Compound  Space group  Case  Method  Remark  Result
Cl⁻ coordination to aqueous [IrCl4(H2O)2]⁻ that releases H2O and forms [IrCl5(H2O)]²⁻  -  -  LC-ωPBE-D3(BJ)/SMD//B3LYP-D4 with no outer waters  the same calculation in ωB97M-V/SMD missed its lab check; the method's mean absolute error on like measurements is 8.8 log units  log10 of the binding constant at 25 °C 3.7
unsupported 5-cation-layer (111) slab cleaved from ferroelectric o-ZrO2 (Pca21)  -  polar axis c, with 1 × (O replaced by N on the positive face and O replaced by F on the negative face) per 46 Å² cell  LDA on r²SCAN+rVV10 geometries  not checked against measurements  surface energy (mean of both faces, relative to the crystal and free HF and NH3 and H2O at 0 K) 1.54 J/m2; energy relative to the bulk monoclinic (P21/c) phase and free HF and NH3 and H2O at 0 K 479.7 meV per cation; energy of the crystal that it was cut from relative to the bulk monoclinic (P21/c) phase 40.1 meV per cation; energy change from the bare film (per pair of charges put on the faces, taking up HF and NH3 and giving off H2O, negative if favorable) 0.031 eV; vacuum level at the polarization's positive face minus that at its negative face -0.32 eV
bare W(110)  -  reaction HfCp2Cl2 → C10H9Cl2Hf* + H* (by C-H scission; HfCp2Cl2 = dichlorobis(cyclopentadienyl)hafnium) at a full inhibitor layer of bis(dimethylamino)dimethylsilane (bound by SiMe2(NMe2)2 → SiC4H12N* + C2H6N*; 1.3 per nm²), 1.48 nm² cell, gas at 10 Pa  transition-state theory on optB88-vdW//r²SCAN+rVV10  not checked against measurements; the inhibitors move aside, over an unknown barrier; with estimated vibrations  Arrhenius activation energy of the reaction from the adsorbed state (250 °C) 1.32 eV; log10 of the rate constant of the reaction from the adsorbed state in s⁻¹ (250 °C) -0.8; log10 of the reverse rate constant in s⁻¹ (250 °C) 4.1; log10 of the reaction probability per collision (250 °C) -14.4
α-quartz silicon dioxide  P3221  O-site N adjacent to Si-site Mg, charge +2, spin 1/2, about C1 symmetry, nucleus: O with 1 N at 1.47 Å, 1 Si at 1.70 Å and 1 Mg at 2.00 Å, 1.47 Å from the atom with the most spin  r²SCAN on HSE06 geometries  -  quadrupole coupling eQVzz/h of ¹⁷O -10.3 MHz; net spin on the atom (in its Voronoi cell) 0.057 electrons